DFT results

Formula, Space group, System, Theory, Remark, Maximum site-projected spin moment [Bohr magnetons], E_strained − E_unstrained [meV atom⁻¹], Mean in-plane normal stress in the tension-positive convention [GPa]
AgNi2IO6, "R3, No. 146", under biaxial strain of +2% in the (0001) plane, HISS, not the ground state, 1.805, 8.014, 5.507